Computed values

With PBEsol, we obtain for TaTiCa2O6 in P4/mmm, no. 123 a density of 5.554 g/cm³, a mean distance to the nearest neighbour of 2.089 Å, a lattice constant a of 3.924 Å, a lattice constant c of 7.863 Å and a mean distance from the Ca site to its 12 nearest neighbours of 2.783 Å.